| Formula | Space group | Functional | Result |
|---|---|---|---|
| Ba2Mg | I4/mmm | DFT (PBEsol) | elastic constant C13 9.32 GPa; elastic constant C33 14.60 GPa; elastic constant C44 11.92 GPa; Drude plasma energy (mean over directions) 3.089 eV; Drude plasma energy (in the basal plane) 3.344 eV; resistivity times mean free path, ρλ (mean over directions) 19.49 10⁻¹⁶ Ω m² |
| Ge3C | R3m, rhombohedral | DFT-LDA | elastic constant C13 63.27 GPa; elastic constant C33 235.1 GPa; elastic constant C44 52.14 GPa; Poisson's ratio (Hill average) 0.283; Vickers hardness (empirical estimate) 7.478 GPa; longitudinal speed of sound in a polycrystal 5.350 km/s |